DFT results

## TiMoN2 (P-3m1, trigonal), under 5 GPa pressure
PBEsol results
(V − V0)/V0: -1.453 %

## PbTi2SnO6 (P4/mmm, tetragonal), under 1.5 GPa pressure
r2SCAN results
(V − V0)/V0: -0.763 %

## AgCu3Ni2Sn2 (R3m, rhombohedral), under 5 GPa pressure
PBE results
(V − V0)/V0: -3.699 %

## Li2TaPO6 (P4/m, tetragonal), under 2 GPa pressure
PBE results
(V − V0)/V0: -1.070 %

## manganese titanate-II, under 2 GPa pressure
r2SCAN results
(V − V0)/V0: -1.103 %

## 8H-zinc sulfide (P63mc, hexagonal), under 6 GPa pressure
PBEsol results
(V − V0)/V0: -6.341 %

## ScGe2InTe5 (P3m1, trigonal), under 2 GPa pressure
rev-vdW-DF2 results
(V − V0)/V0: -5.059 %

## AuInTe2 (P-6m2), at 1 GPa
LDA results
(V − V0)/V0: -2.457 %

## ThCr2Si2-type KNi2Se2, under 4.5 GPa pressure
PBE results
(V − V0)/V0: -8.899 %

## Ni2InBi (P4mm, tetragonal), under 12 GPa pressure
PBEsol results
(V − V0)/V0: -8.786 %

## Ti3Nb2N5 (R-3m, rhombohedral), under 3 GPa pressure
LDA results
(V − V0)/V0: -0.890 %

## BeSc2P2S (P-6m2), at 3 GPa
r2SCAN results
(V − V0)/V0: -4.012 %

## BiCuSeO (P4/nmm, tetragonal), under 7.5 GPa pressure
r2SCAN results
(V − V0)/V0: -7.099 %

## CoNi4Si10 (I4/m, tetragonal), under 10 GPa pressure
r2SCAN results
(V − V0)/V0: -4.932 %

## HfSnO4 (R-3m, rhombohedral), under 7.5 GPa pressure
PBEsol results
(V − V0)/V0: -2.929 %

## wurtzite beryllium sulfide, under 10 GPa pressure
PBE results
(V − V0)/V0: -8.636 %

## Cs2AuMnCl6 (P-3m1, trigonal), under 8 GPa pressure
PBE results
(V − V0)/V0: -23.89 %

## In2AlN3 (P-3m1, trigonal), under 8 GPa pressure
PBE results
(V − V0)/V0: -3.887 %

## TaNiSi2 (I4/mmm, tetragonal), under 2.5 GPa pressure
PBEsol results
(V − V0)/V0: -1.220 %

## ordered Mg3Sb1.5As0.5 (R-3m, rhombohedral), under 4 GPa pressure
r2SCAN results
(V − V0)/V0: -7.198 %

## Tl2CsScF6 (I4/m, tetragonal), under 2 GPa pressure
r2SCAN results
(V − V0)/V0: -4.788 %

## ordered In0.5Ga0.5N (R-3m, rhombohedral), under 16 GPa pressure
PBEsol results
(V − V0)/V0: -6.606 %

## Ga4N3Sb (P3m1), at 0.5 GPa
r2SCAN+rVV10 results
(V − V0)/V0: -0.719 %

## AgSn2 (P6/mmm, hexagonal), under 2 GPa pressure
PBE results
(V − V0)/V0: -3.433 %